| Crystal | Space group | Case | Theory | Remark | Result |
|---|---|---|---|---|---|
| dehydrated a-SiO2 (1.4 free OH nm⁻², strained and exposed Si) | - | reaction MoO2Cl2 → MoO2Cl2* (in which the surface's O-Si bond parts) at a full inhibitor layer of butanethiol (bound by BuSH → C4H9S* + H*; 0.7 per nm²), surface cell area 1.45 nm², p = 10 Pa | transition-state theory on HSE06-D3(BJ)//r²SCAN+rVV10 | not checked against measurements; an unconfirmed saddle; one patch of a glass that a learned potential made; the product can fall back, so it assumes a further step that takes 1 s; the slab has a lower form; with estimated vibrations | log10 of the net rate per site in s⁻¹ at 250 °C, ignoring competing reactions 1.2; log10 of the net rate per site in s⁻¹ at 400 °C, ignoring competing reactions -2.2; log10 of the net rate per site in s⁻¹ at 550 °C, ignoring competing reactions -4.3 |
| amorphous Ta39Al14N47 (a-Ta39Al14N47) | - | equal spin-up and spin-down densities imposed | r²SCAN | not checked against measurements; a learned potential made the glass; rough, from one cell | bulk modulus 220 GPa |
| reaction Cu(hfac)(vtms)(g) + 3 AlH3(N(CH3)3)(g) → CuAl2(s) + AlH2(hfac)(g) + vtms(g) + 3 N(CH3)3(g) + 7/2 H2(g) | - | hfac: hexafluoroacetylacetonate, vtms: vinyltrimethylsilane, SiC5H12 | r²SCAN+rVV10//rev-vdW-DF2 | this method missed its lab check, putting depositions too far uphill | reaction energy without zero-point or thermal corrections -1.35 eV; Gibbs reaction energy at 200 °C, all gases at 1 bar each -4.36 eV; Gibbs reaction energy at 300 °C, all gases at 1 bar each -4.94 eV; Gibbs reaction energy at 400 °C, all gases at 1 bar each -5.53 eV |
| Cr–Ge pair (neutral atoms, isolated) | - | ΔE = E_pair − ΣE_atom, lowest electronic state identified | scalar-relativistic ωB97M-V | not checked against measurements | interaction energy ΔE_int at 2 Å -0.203 eV; interaction energy ΔE_int at 2.2 Å -1.066 eV |
| monoclinic HfO2 | P21/c | interstitial N, net spin 0 μB at charge -1 and 1 μB at charge -2 | HISS | a lower electronic state was found; one charge is never the lowest (negative U); one vibration describes it poorly; the host also self-traps holes; such values missed their lab check | luminescence band width at 0 K for capture of a hole by the defect with charge -2 0.58 eV |
| clean Mo(110) | - | MoCl5 adsorbed on a full inhibitor layer of ethanol (bound by EtOH → C2H5O* + ½ H2; 5.9 per nm²), in-plane cell area 1.54 nm² | rev-vdW-DF2//r²SCAN+rVV10 | not checked against measurements; the adsorbed precursor is ionized, so this holds only at about one per cell | molecular adsorption energy (negative if bound) -2.12 eV |
| yttrium and tantalum co-doped ZrO2, monoclinic P21/c polymorph, 3.12% and 3.12% of cation sites respectively | - | zero stress, one Zr30YTaO64 special quasirandom structure (SQS) | r²SCAN | not checked against measurements | pseudocubic short-axis length 5.157 Å; middle pseudocubic lattice parameter 5.227 Å; largest of the three pseudocubic cell lengths 5.332 Å |
| initially bare Si0.5Ge0.5(100), with buckled dimers (p(2×2)), after adsorbing 13.1 Br per nm² | - | removal of one surface atom as GeBr4(g), 1.23 nm² cell | r²SCAN+rVV10 | not checked against measurements; a rebuilt layer, which a real surface needn't reach; an upper bound; one random arrangement of the alloy | lowest removal energy found among the sites, with any ligands supplied by the surface 1.88 eV |
| T-phase (P42/nmc) ZrO2 (100) film with 8 layers of metal ions and vacuum on both sides | - | Miller indices referred to a 3.6 × 3.6 × 5.2 Å cell, 3 H2O adsorbed per 37 Å² surface cell on each side | r²SCAN on r²SCAN+rVV10 geometries | the same calculation in r2SCAN+rVV10 missed its lab check; rough, as the bare film leaves this phase | ΔE_ads per H2O vs. the bare slab (exothermic if negative) -1.169 eV |
| Ba-substituted polar orthorhombic HfO2 with Ba on 3.12% of cation sites and 1.56% of the O sites vacant to compensate it | - | in-plane cell vectors of the polar phase's (111) plane scaled by +1% biaxial strain, own orientation of lowest energy, one special quasi-random Hf31BaO63 cell | r²SCAN+rVV10 | not checked against measurements | pseudocubic short-axis length 5.041 Å; middle pseudocubic lattice parameter 5.084 Å; largest of the three pseudocubic cell lengths 5.277 Å |
| H-loss channel giving HCNH⁻ in DEA to gaseous CH2=NH | - | parent molecule: methanimine | B2GP-PLYP-D3(BJ)//ωB97X-D3(BJ) | not checked against measurements | 0 K thermochemical threshold energy 3.68 eV |
| AlN(0001), with NH2 on three in four of the top Al atoms and NH3 on the rest | - | reaction N-H* + MoO2Br2 → N-MoO2Br* + HBr, 1.00 nm² cell, gas at 10 Pa | transition-state theory on rev-vdW-DF2//r²SCAN+rVV10 | this method missed its lab check on sticking probabilities; includes a surface proton's move; the polar slab has an unscreened field | Arrhenius activation energy of the reaction from the adsorbed state at 250 °C 0.41 eV; log10 of the forward rate constant from the adsorbed state (s⁻¹) at 250 °C 9.8 |
| the reaction IrCl* → Ir* + Cl* on Ir(111) precovered with 9.7 O per nm² | - | 1.03 nm² cell | r²SCAN+rVV10//rev-vdW-DF2 | the same calculation in rev-vdW-DF2 missed its lab check on clean surfaces' barriers; the barrier may be too high, as the path starts above the reactants' lowest state; the saddle has no imaginary mode on a rigid slab; the layer rearranges into a higher form than its reference, and a lower one may exist; the search may have missed a lower arrangement of the layer | ΔΔE_TS (covered − clean, each vs. gas phase) 1.44 eV |
| substitutional chlorine impurity (Cl_O) in an amorphous oxide of In and Ga in the atomic ratio 1:1 | - | O site originally coordinated by Ga (2.02 Å) and three In (2.09, 2.17 and 2.33 Å) | r²SCAN | a learned potential made the glass; not checked against measurements; one site in one model | incorporation energy of ½Cl2 into the O vacancy (initial charge 0, final charge +1, Fermi energy at the CBM, negative if exothermic) -1.15 eV; incorporation energy of ½Cl2 into the O vacancy (initial charge +2, final charge +1, Fermi energy at the CBM, negative if exothermic) -2.23 eV |
| RuAl(110) surface carrying 12.0 adsorbed sulfur atoms per nm², with no adsorbates beforehand | - | reaction 1/2 S2(g) → S(surface), 1.00 nm² slab cell | r²SCAN+rVV10 | this method missed its lab check; a rebuilt layer, which a real surface needn't reach; r2SCAN+rVV10's magnetism here may be an artefact | cumulative average reaction energy up to this coverage, starting from zero -2.32 eV; interval-averaged reaction energy (coverage from 8.0/nm² to the current coverage) -1.26 eV |
| amorphous In-Zn-O with In:Zn = 1:1 | - | Zn atom (neighbours O at 1.90, 1.97, 1.99 and 2.20 Å; nearest metal Zn at 2.91 Å; 2.77 Å from the defect) at an O vacancy (charge +2; the missing O was bonded to 2 In and 1 Zn; nearest metals In at 2.0 Å, In at 2.1 Å, Zn at 2.8 Å, Zn at 3.3 Å and Zn at 3.5 Å) | LAK ΔSCF on r²SCAN geometries | not checked against measurements; a learned potential made the glass; without the cell's charged background, about 0.2 eV higher per unit of positive charge | Zn 2p binding energy relative to the average for zinc in the defect-free film 0.29 eV |
| aqueous-phase hydrolysis of the Ga-As linkage by water in the Ga(OH)2(H2O)-AsH2 cluster representing GaAs | - | pure-water hydrolysis, 3 explicit water molecules added | ωB97M-V/SMD//B3LYP-D4 | this method missed its lab check; includes the metal's uptake of water; the metal may hold too few waters | electronic energy of the pre-reaction complex with respect to the separated reactants -61.9 kJ/mol; electronic energy of the first transition state relative to the separated reactants (H transfer) 28.2 kJ/mol; electronic energy of the intermediate relative to the separated reactants (with the bond whole and no new group other than water on the metal) -17.7 kJ/mol; E_elec(PC) rel. to isolated reactants -38.9 kJ/mol |
| bare amorphous InGaZnO4 | - | surface Zn atom (bonded to 3 O, and to C and Zn of the adsorbate; 1.5 Å below the adsorbate-free surface's top heavy atom) beside intact adsorbed ZnMe2, coverage 0.86 per nm² | r²SCAN on r²SCAN+rVV10 geometries | one small patch, and a learned potential made the glass; at best metastable, as a reacted form is lower | ground-state QTAIM charge of Zn 1.21 e; atoms-in-molecules (AIM) charge on Zn with the core vacancy present and its charge counted 1.78 e |
| dissociation of surface-bound cyclo[CH(SiI3)CHCHCHCH] into cyclo[CH(SiI2)CHCHCHCH]* and I* on NbSi2(10-12) terminated by Si | - | - | RPBE//rev-vdW-DF2 | the surface itself rearranges; the barrier may be too low, as DFT didn't follow the whole path; the reactant is unbound in this method, so this means little | forward activation barrier from the adsorbed reactant 0.62 eV |
| H2Se adsorbed on fluorinated α-Al2O3(0001), with 15.3 bridging F per nm² | - | coverage 0.73 per nm², intact | ωB97M-V//r²SCAN+rVV10 | not checked against measurements | E_slab+ads − E_slab − E_ads,free -0.16 eV |
| Pbcn-phase HfO2 with Co substituting 3.12% of the cations, compensated by O vacancies at 1.56% of O sites | - | zero stress, one Hf31CoO63 special quasirandom structure (SQS) | HSE06 on r²SCAN+rVV10 geometries | not checked against measurements | shift of the highest occupied level from its position in the polar Pca2_1 phase, using anion alignment 0.26 eV; CBM relative to the polar Pca21 phase's CBM, anion-aligned -0.04 eV |
| exchange reaction RhCl(PF3)2(g) + AlH3(g) → RhH(PF3)2(g) + AlH2Cl(g) | - | - | collision theory for hard spheres 5 Å across | not checked against measurements; no saddle was found, and the real rate may be far lower; the pair may be trapped as a complex | upper bound on log10(k∞/cm³ molecule⁻¹ s⁻¹) at 100 °C -9.4; upper bound on log10(k∞/cm³ molecule⁻¹ s⁻¹) at 200 °C -9.3; upper bound on log10(k∞/cm³ molecule⁻¹ s⁻¹) at 300 °C -9.3; upper bound on log10(k∞/cm³ molecule⁻¹ s⁻¹) at 400 °C -9.2 |
| dissociative electron ionisation of an isolated TeOCl2 molecule giving neutral TeOCl, Cl⁺ and 2 outgoing electrons | - | - | B2GP-PLYP-D3(BJ)//ωB97X-D3(BJ) | not checked against measurements | 0 K thermochemical threshold energy 15.50 eV |
| Cl-covered Si(001)-2×1, strained by +1.5% in its plane | - | reaction H2(g) + Cl* → H* + HCl(g) (exchange with a surface group; the two bonds swap partners) at a surface Si atom, in-plane supercell area 2.44 nm² | transition-state theory on ωB97M-V//r²SCAN+rVV10 | not checked against measurements | log₁₀ of the rate of crossing the barrier from the gas, per free site, in s⁻¹, at p = 1 Torr and T = 400 °C -10.8; log₁₀ of the rate of crossing the barrier from the gas, per free site, in s⁻¹, at p = 1 Torr and T = 600 °C -7.3; log₁₀ of the rate of crossing the barrier from the gas, per free site, in s⁻¹, at p = 1 Torr and T = 800 °C -5.2; log₁₀ of the rate of crossing the barrier from the gas, per free site, in s⁻¹, at p = 1 Torr and T = 1000 °C -3.6 |
| ruthenium in place of an tungsten atom in amorphous Ta40W35Si25 | - | mean value over the sites sampled | RPBE on r²SCAN geometries | not checked against measurements; a learned potential made the glass; only 2 sites gave a value | substitutional defect formation energy (bulk Ru and bulk W reservoirs) -0.81 eV |
| an isolated pair of neutral Al and Xe atoms | - | lowest electronic state found, classical scattering by the repulsive part of the potential, by centre-of-mass energy | scalar-relativistic MP2 | not checked against measurements | momentum transfer cross-section σmt at a collision energy of 100 eV 4.48 Å²; momentum transfer cross-section σmt at a collision energy of 300 eV 2.50 Å² |
| rutile TiO2 with 2 Ti replaced by Al and 2 O by Cl in a supercell of 8 formula units | - | most stable arrangement identified, unstressed, Cm (No. 8), ideal rutile frame with a ≤ b, mechanically clamped monodomain at 0 K | LDA | the same calculation in r2SCAN+rVV10 missed its lab check; the cell is polar, so this may be a frozen ferroelectric's response; undoped rutile TiO2 comes out much too soft | smallest principal static dielectric constant εs,min 19.0; principal static dielectric constant ε2 (ε1 ≤ ε2 ≤ ε3) 34.1; ε_static (largest eigenvalue) 43.2 |
| F at the Σ9 (221)[1-10] symmetric tilt grain boundary in fcc Rh | - | occupying Rh lattice sites, 2.31 solutes per nm² | r²SCAN | - | nearest-neighbor F-Rh distance (shortest) 2.04 Å; net Bader charge of the F solute atom -0.68 e; additional expansion perpendicular to the boundary plane vs. the clean boundary -0.06 Å |
| SiGe (F-43m) at a substitutional Bi doping level of 3.7×10²⁰ cm⁻³ (Ge-site dopant fraction x = 1.56%) | - | chemically ordered alloy, periodic neutral impurities, r2SCAN lattice of the undoped host, spin-orbit coupling neglected | LAK on r²SCAN geometries | the same calculation in HSE06 missed its lab check | Fermi level position above the VBM 1.191 eV; m*_opt (electrons) 0.332 m_e; intraband plasma frequency 1.23 eV |
| gas-phase reaction CoCp(CO) + Si(OH)(OSiH3)3 → CoH(OSi(OSiH3)3)Cp(CO) | - | second reactant: a molecular model of a lone silanol; surface modeled: silica | PBE0-D3(BJ)//ωB97X-D3(BJ) | not checked against measurements | ΔHr(T = 298 K) 22.0 kJ/mol |
| wurtzite Al0.67Sc0.33N with B on 12.5% of the cation sites | - | stress-free, one quasi-random Al26Sc16B6N48 cell, uniform polarization reversal through the layered hexagonal structure | r²SCAN+rVV10 | not checked against measurements | switching barrier Eb 166.8 meV per formula unit; energy difference between the reversed and initial states at fixed dopant positions 56.3 meV per formula unit |
| Ru(0001), with a full layer of H in fcc hollows | - | F atom (in HF, which has no bond to the surface; bonded to H; donating an H bond to F) of reacted F2 (split into HF (with H from the slab, with no bond to the surface) and F (on Ru)), coverage 0.99 per nm² | PBEsol ΔSCF on r²SCAN+rVV10 geometries | its lab check passed, but had no case like this; other products may be lower | BE(F 1s) relative to the Fermi edge with single-line experimental calibration 685.29 eV |